Simulation summary

PBEsol predicts that the Hf$_4$GaN$_2$(131) surface (space group Cmcm) has an E$_{surf}$ of 2.1 J/m2.

r2SCAN predicts that the TaWSi$_4$(211) surface (space group P4/mmm) has an E$_{surf}$ of 2.4 J/m2.

r2SCAN gives the Zr$_2$CuAs(011) surface (space group P2$_1$/m) an E$_{surf}$ of 1.8 J/m2.

r2SCAN gives the ReB2-type MnB$_2$(11-22) surface an E$_{surf}$ of 2.4 J/m2.

PBEsol gives the Ti$_4$Ga$_2$AlGe$_5$(001) surface (space group I-4m2) an E$_{surf}$ of 1.6 J/m2.

RPBE gives the Cd$_2$InBi$_5$(11-1) surface (space group Cm) an E$_{surf}$ of 0.1 J/m2.

r2SCAN+rVV10 gives the (301) surface of PbIn2S4 (space group Pnma) an E$_{surf}$ of 0.6 J/m2.

r2SCAN gives the K$_2$LiNbO$_4$(100) surface (space group P2$_1$/c) an E$_{surf}$ of 0.3 J/m2.

r2SCAN predicts that the Zr$_3$Co$_8$Al(11-26) surface (space group R3m) has an E$_{surf}$ of 2.3 J/m2.

r2SCAN+U predicts that the Nd$_8$YCr$_7$O$_{24}$(201) surface (space group P-1) has an E$_{surf}$ of 1.4 J/m2.

r2SCAN predicts that the Sr$_3$Cu$_2$Sc$_2$O$_5$S$_2$(101) surface (space group I4/mmm) has an E$_{surf}$ of 0.9 J/m2.

r2SCAN gives the LaZn$_{11}$(211) surface (space group I4$_1$/amd) an E$_{surf}$ of 1.2 J/m2.

r2SCAN+rVV10 gives the (01-15) surface of SrSn3Te4 (space group R-3m) an E$_{surf}$ of 0.4 J/m2.

r2SCAN gives the Dy$_2$RuSi$_2$(20-1) surface (space group C2/m) an E$_{surf}$ of 1.1 J/m2.

r2SCAN+rVV10 predicts that the (120) surface of BaZn(CN2)2 (space group Pbca) has an E$_{surf}$ of 0.8 J/m2.

r2SCAN predicts that the (112) surface of Pt7SnSi2 (space group I4/mmm) has an E$_{surf}$ of 1.6 J/m2.

r2SCAN+rVV10 predicts that a (1 0 1) slab of tetragonal TmAgTe₂ has an E$_{surf}$ of 0.7 J/m2.

r2SCAN+rVV10 predicts that the Ni$_2$V$_4$O$_9$(11-1) surface (space group Cc) has an E$_{surf}$ of 1.6 J/m2.

r2SCAN predicts that the MgIrGe(112) surface (space group Pnma) has an E$_{surf}$ of 1.3 J/m2.

r2SCAN predicts that the Mn$_5$Co$_3$(110) surface (space group Cmmm) has an E$_{surf}$ of 2.5 J/m2.

r2SCAN gives the Mn$_9$Fe$_4$Ga$_{11}$(120) surface (space group Cmmm) an E$_{surf}$ of 1.3 J/m2.

r2SCAN predicts that the (110) surface of Tl₂HgSnTe₄ (thallium mercury tin telluride) (space group #121) (remark: may be polar) has an E$_{surf}$ of 0.4 J/m2.

r2SCAN+rVV10 predicts that the W(N$_3$)$_6$(01-11) surface (space group P-3) (remark: perhaps lowered by a distortion) has an E$_{surf}$ of 0.1 J/m2.

r2SCAN+rVV10 predicts that the Nb$_5$CuSn$_3$(10-10) surface (space group P6$_3$/mcm) has an E$_{surf}$ of 1.9 J/m2.